First-principles data

WPt4Cu3 (C2/m); v2-sregTM; density of states within about 0.4 eV of the Fermi level: 0.570 states/eV per atom
Ca2AuGe2 (C2/m), (010) facet, 6.6 Å slab; PET-MAD-S 1.6 (machine-learned potential); surface energy: 1.1 J/m2
Au2ZnAl2 (Pmmn), (010) surface, 10.8 Å film; HSE06 (remark: doubtful); density of states within about 0.2 eV of the Fermi level: 0.220 states/eV per atom
Au2Cu (Pnma), (001) facet, 8.3 Å slab; WC; computed band gap: 0.0 eV
Sn2S3Se (Cm), As substituting for S (site 3 of 3), 8.33% As; r²SCAN+D3(BJ); lattice constant a: 13.69 Å; lattice constant b: 3.710 Å; lattice constant c: 6.412 Å; mean distance from the doped site to its 3 nearest neighbours: 2.712 Å; change in volume per atom: 0.368 %
MgTi (P4/nmm); r²SCAN+rVV10; density of states within about 0.4 eV of the Fermi level: 0.614 states/eV per atom
Nb3AlC2N2 (P3m1), neutral aluminum antisite on the niobium site (next to 1 C and 3 N), pure-element reservoirs, 32-atom supercell; HSE06 (remark: doubtful: it includes the strain energy of another functional's geometry); defect formation energy: -1.2 eV
LaRhGeO (P4/nmm), (100) facet, 6.2 Å slab; PBEsol; surface energy: 1.4 J/m2
AgAu3Hg4Se3S (P1); PBEsol; energy of formation: -0.1 eV/atom
ordered Hf0.5Zr2.5Cu5 (I4/mmm); r²SCAN; density of states within about 0.4 eV of the Fermi level: 0.601 states/eV per atom; energy of mixing from Zr3Cu5 and Hf3Cu5 in the P4/mmm structure: -1.795 meV/atom
Fe6Co2N, (101) film, about 8 Å thick (on the ordered crystal's own axes), with Cu for the outermost Co; PBEsol; density of states within about 0.2 eV of the Fermi level: 0.965 states/eV per atom; spin polarisation near the Fermi level: -45.68 %; largest spin moment on one atom: 2.345 μB
Pd4Ni5 (I4/mmm), (110) facet, 11.0 Å slab; HSE06 (remark: doubtful: the run may have ended in a false, metastable or unconverged electronic or spin state); net moment: 0.7 μB/atom